Q: What does GGA-PBEsol give for B1 lithium hydride (+0.8% uniaxial strain along [111])?
A: The computed smallest direct gap is 2.730 eV.